Simulation summary

## BaSrCoNiO5 (Pmmm), -1.5% biaxial strain in the (100) plane
DFT (PBE) results
magnetic moment per atom: 0.46 Bohr magnetons per atom

## Ni₂PtCo₂ (R3m, No. 160)
DFT (PBEsol) results
magnetic moment per atom: 0.98 Bohr magnetons per atom

## FeMnPBr, two-dimensional (2D) nanosheet
DFT-LDA results
magnetic moment per atom: 0.97 Bohr magnetons per atom

## PtCo (P6₃/mmc, No. 194), FM state
TPSS results
magnetic moment per atom: 1.10 Bohr magnetons per atom
observed: PtCo (CuAu type, P4/mmm): saturation moment per atom 1 μB (0 K, ordered state)

## ThCr2Si2-type Co₂BaAs₂
DFT-LDA results
magnetic moment per atom: 0.18 Bohr magnetons per atom

## CoFe₄Mn₃ (C2/m, No. 12)
DFT (PBE) results
magnetic moment per atom: 1.69 Bohr magnetons per atom

## Al₂Co₄NbTi (R3̄m, No. 166)
DFT (PBE) results
magnetic moment per atom: 0.38 Bohr magnetons per atom

## Ag2LaNdO4 (I-4m2)
DFT (PBEsol) results
magnetic moment per atom: 0.36 Bohr magnetons per atom